DFT results

[DFT-r2SCAN] MnFeCo2 in Imm2: N(EF) = 0.39 per eV per atom
[r²SCAN+rVV10] C11H9BrN4S in Pc: Br quadrupolar coupling constant CQ (absolute value) = 541 MHz, highest NQR transition frequency for Br = 271 MHz
[DFT-HSE06] CsMoO2F3 in Imma, #74: calculated band gap Eg = 5.15 eV
[DFT-r2SCAN] SrEuF4 in P4/mmm, #123: magnetic moment at the Eu site = 6.78 Bohr magnetons